With DD-PBE0 on HSE06 geometries, we obtain for a Ni substitutional in Si-I (charge -1, spin 1/2, about Cs symmetry, nucleus: Si with 1 Ni at 2.23 Å and 3 Si at 2.31 to 2.40 Å, 2.23 Å from the atom with the most spin) (remark: not the lowest state that a search found; the ground state is unsure) a net spin on the atom (in its Voronoi cell) of 0.004 electrons.

Calculations on Zn on Si's site in 4H-SiC (space group P63mc) (4H polytype, charge +1, spin 3/2, on the hexagonal site of Si, about C3v symmetry, nucleus: Si with 4 C at 1.87 to 1.89 Å, 1.87 Å from the atom with the most spin, mean of 3 alike) with DFT-HSE06 yield a net spin on the atom (in its Voronoi cell) of 0.007 electrons, a net s spin on the atom (in its PAW sphere) of -0.002 electrons, a net p spin on the atom (in its PAW sphere) of -0.002 electrons and a net d spin on the atom (in its PAW sphere) of 0.009 electrons.